First-principles data

r2SCAN predicts that FrH2AsO4 (space group Fdd2) has a conduction-band effective mass along b of 0.43 m_0, an electron m* (∥ a) of 0.44 m_0 and an electron effective mass along [001] of 0.50 m_0. r2SCAN+rVV10 gives BaYAuSe3 (space group Cmcm) an electron m* (∥ a) of 0.45 m_0, an electron effective mass along [001] of 1.4 m_0 and a conduction-band effective mass along b of 1.9 m_0. r2SCAN+rVV10 gives BiScS3 (space group P21/m) an electron effective mass at 21° from c* of 0.38 m_0, a conduction-band effective mass along b of 0.58 m_0 and an effective mass of electrons at an angle of 21° to the crystallographic a axis of 3.6 m_0. r2SCAN+rVV10 gives C14H13N3O (space group P21) an electron m* (∥ a) of 5.2 m_0, a conduction-band effective mass along b of 7.4 m_0 and an out-of-plane (⊥ ab) electron effective mass m* of 18 m_0.